According to r2SCAN ΔSCF on r2SCAN+rVV10 geometries, an N atom (bonded to 2 C and Al) of intact adsorbed Al(NMe2)3 on pristine Ir(111) (surface coverage 0.98 nm⁻²) (remark: not checked against measurements) has a core-level N 1s binding-energy shift (relative to N bonded to 2 C and Al in gaseous Al(NMe2)3, after adding the adsorbate-free surface's work function) of -0.84 eV, an initial-state part of the N 1s shift (relative to N bonded to 2 C and Al in gaseous Al(NMe2)3, after adding the adsorbate-free surface's work function) of 0.93 eV and a final-state (screening) part of the N 1s shift (relative to N bonded to 2 C and Al in gaseous Al(NMe2)3, after adding the adsorbate-free surface's work function) of -1.77 eV.